| formula | system | functional | remark | result |
|---|---|---|---|---|
| N on O's site in amorphous InGaZnO4 | at an O site originally bonded to Ga at 1.92 Å, Zn at 2.00 Å, Ga at 2.11 Å, In at 2.25 Å, Fermi level at the conduction band minimum, against ½N2 and ½O2 | r²SCAN | a learned potential made the glass; not checked against measurements, and a related check on crystals missed; one site in one model | formation energy at charge +1 5.66 eV; formation energy at charge -1 4.02 eV |
| CCHCCHCO/Ru(0001) | - | rev-vdW-DF2 | this method missed its lab check | energy of formation from CH₄(g), H₂O(g) and H₂(g) 4.80 eV |
| CH₃C(O)CHCCH/Mo(321) | - | RPBE//rev-vdW-DF2 | the same calculation in rev-vdW-DF2 missed its lab check | energy of formation from CH₄(g), H₂O(g) and H₂(g) 4.29 eV |
| Ti(N(CH3)2)2(NH2)Cl2 adsorbed on N/Ti-terminated TiN(100) | - | r2SCAN+rVV10//rev-vdW-DF2 | the same calculation in rev-vdW-DF2 missed its lab check | formation energy relative to Ti(s), CH₄(g), NH₃(g), HCl(g) and H₂(g) -4.49 eV |